DFT results

Q: What does r2SCAN give for tetragonal Nb1 Ru3 Ta4 in P4/mmm (remark: metallic, and in good metals electrons carry most of the heat)?
A: The K/μ is 2.52, the P-wave velocity VP is 5.18 km s⁻¹, the transverse sound velocity is 2.64 km s⁻¹, the mean sound speed is 2.96 km s⁻¹, the Debye temperature θD is 349 K and the amorphous limit of the lattice thermal conductivity is 0.91 W/(m K).

Q: What does r2SCAN give for hexagonal Ag1 Ca2 Mg3 in P63/mmc (remark: metallic, and in good metals electrons carry most of the heat)?
A: The K/μ is 1.97, the P-wave velocity VP is 4.67 km s⁻¹, the transverse sound velocity is 2.57 km s⁻¹, the mean sound speed is 2.86 km s⁻¹, the Debye temperature θD is 288 K and the amorphous limit of the lattice thermal conductivity is 0.62 W/(m K).

Q: What does r²SCAN+rVV10 give for triclinic OsC6N4H8Cl4 in P-1?
A: The K/μ is 2.18, the P-wave velocity VP is 3.08 km s⁻¹, the transverse sound velocity is 1.64 km s⁻¹, the mean sound speed is 1.83 km s⁻¹, the Debye temperature θD is 238 K and the amorphous limit of the lattice thermal conductivity is 0.67 W/(m K).

Q: What does r²SCAN+rVV10 give for rhombohedral Cr1 S2 in R3m?
A: The K/μ is 1.37, the P-wave velocity VP is 4.62 km s⁻¹, the transverse sound velocity is 2.81 km s⁻¹, the mean sound speed is 3.11 km s⁻¹, the Debye temperature θD is 361 K and the amorphous limit of the lattice thermal conductivity is 0.87 W/(m K).

Task: estimate the r2SCAN result for tetragonal Al1 Au4 Zn3 in I4/mmm (remark: metallic, and in good metals electrons carry most of the heat).
Answer: K/μ 6.00, P-wave velocity VP 3.54 km s⁻¹, transverse sound velocity 1.31 km s⁻¹, mean sound speed 1.48 km s⁻¹, Debye temperature θD 176 K and amorphous limit of the lattice thermal conductivity 0.55 W/(m K)

Task: estimate the r2SCAN result for monoclinic Al1 Ca2 Pt2 Sn3 in Cm (remark: metallic, and in good metals electrons carry most of the heat).
Answer: K/μ 1.80, P-wave velocity VP 3.92 km s⁻¹, transverse sound velocity 2.21 km s⁻¹, mean sound speed 2.46 km s⁻¹, Debye temperature θD 262 K and amorphous limit of the lattice thermal conductivity 0.59 W/(m K)

Task: estimate the r2SCAN result for hexagonal ordered Zr0.75Ti0.25 in P63/mmc (remark: metallic, and in good metals electrons carry most of the heat).
Answer: K/μ 2.31, P-wave velocity VP 5.05 km s⁻¹, transverse sound velocity 2.65 km s⁻¹, mean sound speed 2.96 km s⁻¹, Debye temperature θD 315 K and amorphous limit of the lattice thermal conductivity 0.73 W/(m K)

Q: What does r2SCAN give for trigonal Au2 Ba1 Ga2 Sr1 in P-3m1 (remark: metallic, and in good metals electrons carry most of the heat)?
A: The K/μ is 3.24, the P-wave velocity VP is 3.00 km s⁻¹, the transverse sound velocity is 1.40 km s⁻¹, the mean sound speed is 1.58 km s⁻¹, the Debye temperature θD is 157 K and the amorphous limit of the lattice thermal conductivity is 0.36 W/(m K).

Q: What does r2SCAN give for CuAl5S8 in F-43m?
A: The K/μ is 1.93, the P-wave velocity VP is 7.35 km s⁻¹, the transverse sound velocity is 4.07 km s⁻¹, the mean sound speed is 4.53 km s⁻¹, the Debye temperature θD is 518 K and the amorphous limit of the lattice thermal conductivity is 1.3 W/(m K).

Q: What does r2SCAN give for monoclinic Fe2 Ge2 Sr1 in C2/m (remark: metallic, and in good metals electrons carry most of the heat)?
A: The K/μ is 1.42, the P-wave velocity VP is 4.63 km s⁻¹, the transverse sound velocity is 2.79 km s⁻¹, the mean sound speed is 3.08 km s⁻¹, the Debye temperature θD is 346 K and the amorphous limit of the lattice thermal conductivity is 0.81 W/(m K).

Task: estimate the r²SCAN+rVV10 result for NaSnN in P63mc.
Answer: K/μ 1.61, P-wave velocity VP 4.75 km s⁻¹, transverse sound velocity 2.77 km s⁻¹, mean sound speed 3.07 km s⁻¹, Debye temperature θD 354 K and amorphous limit of the lattice thermal conductivity 0.86 W/(m K)

Q: What does r2SCAN give for tetragonal Ni2 Rh1 Zr1 in P4/mmm (remark: metallic, and in good metals electrons carry most of the heat)?
A: The K/μ is 2.05, the P-wave velocity VP is 5.86 km s⁻¹, the transverse sound velocity is 3.18 km s⁻¹, the mean sound speed is 3.55 km s⁻¹, the Debye temperature θD is 442 K and the amorphous limit of the lattice thermal conductivity is 1.2 W/(m K).

Task: estimate the r²SCAN+rVV10 result for orthorhombic Br5 K2 Pr1 in Pnma.
Answer: K/μ 1.79, P-wave velocity VP 3.01 km s⁻¹, transverse sound velocity 1.70 km s⁻¹, mean sound speed 1.89 km s⁻¹, Debye temperature θD 178 K and amorphous limit of the lattice thermal conductivity 0.36 W/(m K)

Task: estimate the r2SCAN result for Ag3Co(CN)6 in P-31m.
Answer: K/μ 2.51, P-wave velocity VP 3.50 km s⁻¹, transverse sound velocity 1.79 km s⁻¹, mean sound speed 2.00 km s⁻¹, Debye temperature θD 228 K and amorphous limit of the lattice thermal conductivity 0.58 W/(m K)

Q: What does r2SCAN give for orthorhombic ordered YGe0.25Si0.75 in Pmm2 (remark: metallic, and in good metals electrons carry most of the heat)?
A: The K/μ is 1.34, the P-wave velocity VP is 6.13 km s⁻¹, the transverse sound velocity is 3.75 km s⁻¹, the mean sound speed is 4.14 km s⁻¹, the Debye temperature θD is 440 K and the amorphous limit of the lattice thermal conductivity is 0.97 W/(m K).

Task: estimate the r²SCAN+rVV10 result for rhombohedral La3 Pa1 Rb3 Se8 in R-3m.
Answer: K/μ 1.70, P-wave velocity VP 3.41 km s⁻¹, transverse sound velocity 1.96 km s⁻¹, mean sound speed 2.18 km s⁻¹, Debye temperature θD 198 K and amorphous limit of the lattice thermal conductivity 0.38 W/(m K)

Q: What does r2SCAN give for monoclinic Bi2 Ca1 O9 Ta2 in C2/m?
A: The K/μ is 1.56, the P-wave velocity VP is 4.34 km s⁻¹, the transverse sound velocity is 2.55 km s⁻¹, the mean sound speed is 2.83 km s⁻¹, the Debye temperature θD is 351 K and the amorphous limit of the lattice thermal conductivity is 0.92 W/(m K).

Q: What does r2SCAN give for NbV2Mo2 in R-3m (remark: metallic, and in good metals electrons carry most of the heat)?
A: The K/μ is 2.90, the P-wave velocity VP is 6.11 km s⁻¹, the transverse sound velocity is 2.97 km s⁻¹, the mean sound speed is 3.34 km s⁻¹, the Debye temperature θD is 402 K and the amorphous limit of the lattice thermal conductivity is 1.1 W/(m K).

Q: What does r2SCAN give for MgHf3Fe8 in R3m (remark: metallic, and in good metals electrons carry most of the heat)?
A: The K/μ is 1.65, the P-wave velocity VP is 4.95 km s⁻¹, the transverse sound velocity is 2.87 km s⁻¹, the mean sound speed is 3.18 km s⁻¹, the Debye temperature θD is 391 K and the amorphous limit of the lattice thermal conductivity is 1.0 W/(m K).

Q: What does r2SCAN give for monoclinic C1 O1 Sc2 in C2/c?
A: The K/μ is 1.28, the P-wave velocity VP is 9.33 km s⁻¹, the transverse sound velocity is 5.77 km s⁻¹, the mean sound speed is 6.36 km s⁻¹, the Debye temperature θD is 829 K and the amorphous limit of the lattice thermal conductivity is 2.2 W/(m K).

Q: What does r²SCAN+rVV10 give for monoclinic Ge1 O6 Pt2 in C2/m?
A: The K/μ is 1.62, the P-wave velocity VP is 4.32 km s⁻¹, the transverse sound velocity is 2.51 km s⁻¹, the mean sound speed is 2.79 km s⁻¹, the Debye temperature θD is 369 K and the amorphous limit of the lattice thermal conductivity is 1.0 W/(m K).

Task: estimate the r2SCAN result for cubic Au1 S4 Zr2 in Fd-3m (remark: metallic, and in good metals electrons carry most of the heat).
Answer: K/μ 4.49, P-wave velocity VP 4.63 km s⁻¹, transverse sound velocity 1.92 km s⁻¹, mean sound speed 2.17 km s⁻¹, Debye temperature θD 232 K and amorphous limit of the lattice thermal conductivity 0.61 W/(m K)

Task: estimate the r2SCAN result for RuRhPt6 in C2/m (remark: metallic, and in good metals electrons carry most of the heat).
Answer: K/μ 2.74, P-wave velocity VP 4.49 km s⁻¹, transverse sound velocity 2.22 km s⁻¹, mean sound speed 2.49 km s⁻¹, Debye temperature θD 302 K and amorphous limit of the lattice thermal conductivity 0.82 W/(m K)

Q: What does r²SCAN+rVV10 give for monoclinic Ag1 Au1 S2 in C2/m?
A: The K/μ is 3.11, the P-wave velocity VP is 2.98 km s⁻¹, the transverse sound velocity is 1.42 km s⁻¹, the mean sound speed is 1.59 km s⁻¹, the Debye temperature θD is 175 K and the amorphous limit of the lattice thermal conductivity is 0.44 W/(m K).

Q: What does r2SCAN give for tetragonal Hf4 Sc1 Zn5 in P4/mmm (remark: metallic, and in good metals electrons carry most of the heat)?
A: The K/μ is 2.20, the P-wave velocity VP is 4.27 km s⁻¹, the transverse sound velocity is 2.27 km s⁻¹, the mean sound speed is 2.54 km s⁻¹, the Debye temperature θD is 289 K and the amorphous limit of the lattice thermal conductivity is 0.72 W/(m K).

Task: estimate the r2SCAN result for cubic Ba1 O4 Y2 in Fd-3m.
Answer: K/μ 3.30, P-wave velocity VP 5.55 km s⁻¹, transverse sound velocity 2.58 km s⁻¹, mean sound speed 2.90 km s⁻¹, Debye temperature θD 332 K and amorphous limit of the lattice thermal conductivity 0.88 W/(m K)

Task: estimate the r²SCAN+U+rVV10 result for rhombohedral Cl8 Ge1 Mn3 in R-3m.
Answer: K/μ 1.92, P-wave velocity VP 3.59 km s⁻¹, transverse sound velocity 1.99 km s⁻¹, mean sound speed 2.22 km s⁻¹, Debye temperature θD 230 K and amorphous limit of the lattice thermal conductivity 0.51 W/(m K)

Task: estimate the r2SCAN result for K4UO2(CO3)3 in C2/c.
Answer: K/μ 2.08, P-wave velocity VP 3.90 km s⁻¹, transverse sound velocity 2.11 km s⁻¹, mean sound speed 2.36 km s⁻¹, Debye temperature θD 284 K and amorphous limit of the lattice thermal conductivity 0.74 W/(m K)

Q: What does r2SCAN give for orthorhombic Eu2 P2 Zn1 in Cmc21?
A: The K/μ is 1.75, the P-wave velocity VP is 3.98 km s⁻¹, the transverse sound velocity is 2.26 km s⁻¹, the mean sound speed is 2.52 km s⁻¹, the Debye temperature θD is 262 K and the amorphous limit of the lattice thermal conductivity is 0.58 W/(m K).

Task: estimate the r2SCAN result for triclinic Ca3 Rh1 Sr1 in P-1 (remark: metallic, and in good metals electrons carry most of the heat).
Answer: K/μ 1.87, P-wave velocity VP 3.53 km s⁻¹, transverse sound velocity 1.97 km s⁻¹, mean sound speed 2.20 km s⁻¹, Debye temperature θD 198 K and amorphous limit of the lattice thermal conductivity 0.38 W/(m K)

Task: estimate the r²SCAN+rVV10 result for monoclinic Cs1 Eu1 P1 Se4 in P21/m.
Answer: K/μ 3.08, P-wave velocity VP 2.32 km s⁻¹, transverse sound velocity 1.10 km s⁻¹, mean sound speed 1.24 km s⁻¹, Debye temperature θD 118 K and amorphous limit of the lattice thermal conductivity 0.26 W/(m K)

Q: What does r2SCAN give for orthorhombic Al1 Co2 Ho2 in Immm (remark: metallic, and in good metals electrons carry most of the heat)?
A: The K/μ is 2.71, the P-wave velocity VP is 3.91 km s⁻¹, the transverse sound velocity is 1.95 km s⁻¹, the mean sound speed is 2.18 km s⁻¹, the Debye temperature θD is 247 K and the amorphous limit of the lattice thermal conductivity is 0.63 W/(m K).